Computed values

HISS predicts that C4H5BrClN3 (space group P-1, #2) (under an applied pressure of 1 GPa) has a calculated band gap of 3.71 eV.
EAM (force field) predicts that Ag7Cu (space group Pmmm) has a shear modulus (Hill average) of 31.59 GPa, a Young's modulus (Hill average) of 86.49 GPa, an energy relative to the P4/mmm structure of 5.53 meV/atom, a Poisson's ratio (Hill average) of 0.369, a longitudinal speed of sound in a polycrystal of 3.838 km/s and a transverse speed of sound in a polycrystal of 1.749 km/s.
TM predicts that WTiNb2O8 (space group Cm, #8) has a calculated band gap of 0.00 eV.
vdW-DF3-opt1 predicts that Sn3Si2 (space group R-3m) (+2% biaxial strain in the (0001) plane) has a volume of 29.7 Å³/atom.